Calculated properties

[TASK on r2SCAN+rVV10 geometries] hexagonal 2H-MoS2 (P63/mmc) with Mo sites 4.17% occupied by Fe (7.7×10²⁰ dopants/cm³), bulk layered material, dopants in the neutral charge state, periodically repeated, pristine-host r2SCAN+rVV10 cell, C2v (mm2) point symmetry at the dopant site, without SOC (remark: not checked against measurements; another form is close in energy, and other methods may prefer it): theoretical mean energy of the majority-spin Fe d level in the gap (above the valence band edge) = 0.40 eV, theoretical bottom of the majority-spin Fe d level in the gap (above the valence band edge) = 0.30 eV, theoretical top of the majority-spin Fe d level in the gap (above the valence band edge) = 0.50 eV, filling of the majority-spin Fe d level in the gap = 0.0 %, share on Fe of the majority-spin Fe d level in the gap = 38 %